1. SnSSe/ZrSe2 heterobilayer (SnSSe on top, ordered Se-Sn-S from the bottom) under interlayer sliding from AbC AbC to AbC BcA stacking, site letters run upward, cations lowercase and anions uppercase, layers constrained to equal in-plane lattice constants: rev-vdW-DF2 (remark: not checked against measurements) lattice constant 3.763 Å, change in the electrostatic potential step (vacuum above minus below) -82.2 mV, switchable 2D polarization (half the magnitude of the change in the vertical dipole per area) 0.364 pC/m
2. a bilayer of GaSe-type GaInTe2 (Te-In-Ga-Te from the bottom) on GaSe-type GaInTe2 (Te-Ga-In-Te from the bottom) sliding from AbbA BccB to AbbA CaaC stacking, sites lettered from the bottom, anions in capitals: rev-vdW-DF2 (remark: not checked against measurements) lattice constant (fixed at the lone layer's) 4.205 Å, change in the electrostatic potential step (vacuum above minus below) 71.4 mV, switchable 2D polarization (half the magnitude of the change in the vertical dipole per area) 0.316 pC/m, 2D elastic constant C11 of one layer 49.5 N/m, 2D elastic constant C12 of one layer 11.6 N/m
3. parallel bilayer of GaSe-type AlSe on PtSe2 sliding from AbC AbbA to AbC BccB stacking, site letters run upward, cations lowercase and anions uppercase, layers constrained to equal in-plane lattice constants: rev-vdW-DF2 (remark: not checked against measurements) lattice constant 3.734 Å, change in the electrostatic potential step (vacuum above minus below) -112.4 mV, switchable 2D polarization (half the magnitude of the change in the vertical dipole per area) 0.498 pC/m
4. bilayer of SnSSe (S-Sn-Se from the bottom) sliding from AbC AcB to AbC BaC stacking, anion positions in capital letters, lowest atomic plane first: r2SCAN+rVV10 lattice constant (fixed at the lone layer's) 3.736 Å
5. bilayer of boron phosphide on MoSSe (Se-Mo-S from the bottom) sliding from AbA Ba to AbA Cb stacking, site letters run upward, cations lowercase and anions uppercase, layers constrained to equal in-plane lattice constants: optB86b-vdW (remark: not checked against measurements) lattice constant 3.218 Å, change in the electrostatic potential step (vacuum above minus below) 157.2 mV, switchable 2D polarization (half the magnitude of the change in the vertical dipole per area) 0.696 pC/m
6. parallel bilayer van der Waals heterostructure of MgBr2 on HfSe2 undergoing interlayer sliding from AbC AbC to AbC BcA, site letters run upward, cations lowercase and anions uppercase, layers constrained to equal in-plane lattice constants: rev-vdW-DF2 (remark: not checked against measurements) lattice constant 3.769 Å, change in the electrostatic potential step (vacuum above minus below) -51.2 mV, switchable 2D polarization (half the magnitude of the change in the vertical dipole per area) 0.227 pC/m
7. an α-In2Se3-type monolayer of Ga2Se2Te (Se-Ga-Te-Ga-Se from the bottom), relaxed from a polar start, fourfold metal below and sixfold above: DFT (r2SCAN) (remark: not checked against measurements; the polar form is unstable; another form is lower than the polar one) lattice constant 3.879 Å
8. AbBcBbA BcCaCcB to AbBcBbA CaAbAaC sliding transition of a parallel MoSi2N4 bilayer, under +4% biaxial strain, stacking listed bottom to top, anions in uppercase: DFT (LDA) (remark: not checked against measurements) lattice constant (fixed at the lone layer's with this strain) 2.994 Å, change in the electrostatic potential step (vacuum above minus below) -452.3 mV, switchable 2D polarization (half the magnitude of the change in the vertical dipole per area) 2.002 pC/m, sliding barrier 15.01 meV per unit cell, sliding barrier per area 1.934 meV/Å², peak interlayer shear stress 565 MPa
9. a parallel bilayer of CdI2-type ZnBr2 on HfSe2 sliding from AbC AbC to AbC BcA stacking, sites lettered from the bottom, anions in capitals, strained to a common lattice: DFT (LDA) (remark: not checked against measurements) lattice constant 3.666 Å, change in the electrostatic potential step (vacuum above minus below) -72.8 mV, switchable 2D polarization (half the magnitude of the change in the vertical dipole per area) 0.322 pC/m, sliding barrier (out of AbC AbC stacking) 20.58 meV per unit cell, sliding barrier per area (out of AbC AbC stacking) 1.769 meV/Å², sliding barrier (out of AbC BcA stacking) 5.63 meV per unit cell
10. α-In2Se3-like monolayer Ga2Te3, initialized polar with the tetrahedrally coordinated metal underneath the octahedrally coordinated one, then relaxed: DFT (r2SCAN) (remark: not checked against measurements; the polar form is unstable; another form is lower than the polar one) lattice constant 4.115 Å, thickness between its outer atomic planes 6.88 Å, height of the middle anion above the metals' mean 0.415 Å, out-of-plane 2D polarization (positive upward) -7.62 pC/m, electrostatic potential step (vacuum above minus below) -0.861 V
11. parallel bilayer of GaSe-type AlSe on SnS2 sliding from AbC AbbA to AbC BccB stacking, site letters run upward, cations lowercase and anions uppercase, layers constrained to equal in-plane lattice constants: rev-vdW-DF2 (remark: not checked against measurements) lattice constant 3.716 Å, change in the electrostatic potential step (vacuum above minus below) -20.5 mV, switchable 2D polarization (half the magnitude of the change in the vertical dipole per area) 0.091 pC/m
12. α-In2Se3-type monolayer of In2S2Se (S-In-S-In-Se from the bottom), initialized polar with the tetrahedrally coordinated metal underneath the octahedrally coordinated one, then relaxed: r2SCAN+rVV10 (remark: another form is lower than the polar one) lattice constant 3.930 Å